DFT results

bare Cu(111) slab, surface Cu atom (bonded to 9 Cu, and to Ge of the adsorbate; level with the adsorbate-free surface's top heavy atom) beside the adsorbed product of the step GeH4 → GeH3* + H*, adsorbed at an areal density of 1.14/nm² | PBEsol ΔSCF on r2SCAN+rVV10 geometries (remark: its lab check passed, but had no case like this; the product may have lower forms) | core-level Cu 2p3/2 binding energy (from the Fermi level, calibrated to one measured line): 932.88 eV | core-level Cu 2p3/2 binding-energy shift (relative to the substrate's own line): 0.07 eV